{"compound": "cubic aluminium antimonide", "system": "(110) face, slab thickness = 8.8 Å", "method": "HSE06@PBE", "ionization potential [eV]": 5.17, "measured": "ionisation energy 5.22 eV (single crystal, (110) face, 2e+17 carriers per cm³, 300 K, p-type, photoemission threshold)"}
{"compound": "tetragonal Na5NiSO2", "space_group": "P4/mmm", "method": "PBEsol", "largest local spin magnetic moment μ_spin [Bohr magnetons]": 0.778}
{"compound": "monoclinic Zr6CN5", "space_group": "P2/m", "system": "P at the N position (site 3 of 3), 1/10 substitution", "method": "MACE-MPA-0 (machine-learned potential)", "energy of substitution [eV]": 2.31}
{"compound": "TiRhCoAl", "space_group": "P4mm", "system": "(110) surface, 6.4 Å film", "method": "PBE", "average DOS within approximately ±0.2 eV of the Fermi level [states/eV per atom]": 0.530}
{"compound": "monoclinic MgZnCdO3 (magnesium zinc cadmium oxide)", "space_group": "Cm", "method": "r2SCAN", "electron effective mass [m_e]": 0.23}
{"compound": "2H-tungsten(IV) telluride", "space_group": "P63/mmc", "system": "2D sheet, 1-layer", "method": "rev-vdW-DF2", "cleavage energy [J/m²]": 0.37}
{"compound": "Ru2Br3I3", "space_group": "Amm2", "system": "Se substituting for I (site 2 of 2), 1 in 12", "method": "PET-OMat-S (machine-learned potential)", "remark": "doubtful: it includes the strain energy of another functional's geometry", "energy of substitution [eV]": 0.11}
{"compound": "TiMo3C4", "space_group": "P-6m2", "method": "MACE-MPA-0 (machine-learned potential)", "shear modulus (VRH average) [GPa]": 132.3, "Young's modulus (Voigt–Reuss–Hill average) [GPa]": 354.8, "elastic tensor component C11 [GPa]": 560.6, "elastic tensor component C12 [GPa]": 256.9, "elastic tensor component C13 [GPa]": 267.8, "elastic tensor component C33 [GPa]": 646.8}
{"compound": "monoclinic AlInB4N3P3", "space_group": "Cm", "method": "PET-OMat-S (machine-learned potential)", "shear modulus (VRH average) [GPa]": 93.61, "Young's modulus (Voigt–Reuss–Hill average) [GPa]": 233.6, "highest Γ-point phonon frequency of the simulation cell [cm-1]": 950.5}
{"compound": "orthorhombic MnNi2Ge2 (manganese nickel germanide)", "space_group": "Cmcm", "system": "(001) face, slab thickness = 4.8 Å", "method": "LDA", "remark": "doubtful", "surface energy per unit area [J/m²]": 1.06}
{"compound": "triclinic NbSeSBr2", "space_group": "P-1", "system": "2D sheet, 1-layer", "method": "HSE06@PBE", "computed minimum direct band gap [eV]": 2.351}
{"compound": "rhombohedral ordered Ge0.375Si0.625", "space_group": "R3m", "system": "neutral missing Ge atom (site 2 of 3), 32 atoms per supercell", "method": "PBEsol", "mean outward relaxation of the nearest neighbours around the defect [Å]": -0.204, "largest displacement of a host atom [Å]": 0.220}